First-principles data

Calculations on the gas-phase dissociative ionization e⁻ + WOCl → WCl + O⁺ + 2 e⁻ with B2GP-PLYP-D3(BJ)//ωB97X-D3(BJ) (remark: not checked against measurements) yield a thermochemical threshold Eth(0 K) of 21.42 eV.